DFT results

formula, symmetry, case, theory, remark, result
LiNbO3-type ZnGeO3, R3c, "interstitial O, in the growth that favours it most", r²SCAN with HSE06 band edges, -, charge-state +2 formation energy (E_F at the VB maximum) 2.46 eV; charge-state +1 formation energy (E_F at the VB maximum) 3.17 eV; charge-state 0 formation energy (E_F at the VB maximum) 4.23 eV; charge-state -1 formation energy (E_F at the VB maximum) 7.83 eV; charge-state -2 formation energy (E_F at the VB maximum) 10.62 eV
Cs2NaCrF6, R-3m, "(0001) surface, ending in half a plane of Na over Cs, from the bulk band edges", r²SCAN+U, -, ionization potential (IP) 4.59 eV
rock-salt YN, Fm-3m, "interstitial N, in the growth that favours it most", r²SCAN with HSE06 band edges, -, charge-state +1 formation energy (E_F at the VB maximum) 2.89 eV; charge-state 0 formation energy (E_F at the VB maximum) 3.54 eV; charge-state -1 formation energy (E_F at the VB maximum) 4.40 eV
Sc2Te3, P21/m, "(10-2) surface, ending in Te over ScTe", r²SCAN+rVV10, -, surface energy σ 0.53 J/m^2
Y₃Al₅O₁₂, Ia3̄d, "diffusion of interstitial molybdenum, garnet, charge state +3, unpaired electrons: 3", HSE06, -, migration barrier for 3D percolation 1.70 eV
hexagonal GaN, -, complex of substitutional phosphorus on the nitrogen site and substitutional sulfur on the nitrogen site (PN–SN), HSE06, shallow levels aren't counted, only stable defect charge 1 e
scheelite-type CaZnF₄, -, interstitial hydrogen (Hᵢ), r²SCAN with HSE06 band edges, -, ε(+/-) − E_v 5.40 eV; E_c − ε(+/-) 2.35 eV
TaVO4, I41md, "(110) surface, ending in 2 O over TaV", r²SCAN+U, -, local magnetic moment of the topmost V atoms 1.50 μB
Y₆PdZn₅(0 1 1) surface, Immm, half a plane of Pd termination above Y, r2SCAN, -, displacement of surface palladium atoms away from the middle of the slab -0.51 Å
Ga₃Al₂P₃S₃, Pmm2, "vacant gallium site (VGa), site 1a at 0 0 0", r²SCAN with HSE06 band edges, -, emission bandwidth at 300 K for hole capture by a center of charge 0 0.35 eV
ScMn₂(1 1 0) surface, Cmcm, Sc₂Mn termination above 2 Mn, r2SCAN, -, half the trace of the surface stress tensor (tensile positive) 0.1 N/m
ScCu4In, F-43m, "(100) surface, ending in half a plane of Sc over 2 Cu", r2SCAN, -, vacuum work function 3.41 eV
ordered In₀.₅Ga₀.₅As, P4̄m2, "diffusion of interstitial magnesium, ordered zinc-blende, charge state +2", HSE06, -, E_mig within the (0 0 1) plane 0.88 eV
TiO₁.₈₇₅Se₀.₁₂₅, Pbca, chemically disordered alloy, HSE06, -, calculated VBM–CBM gap 2.16 eV
In3GaSb4, P-43m, "(210) surface, ending in Sb over InGa, from the bulk band edges", HSE06, -, E_vac − E_CBM 4.27 eV
Sr₂TeF₂, I4/mmm, substitutional oxygen on the fluorine site (OF), HSE06, -, acceptor ionization energy (0/-) 0.07 eV; E_c − ε(0/-) 3.05 eV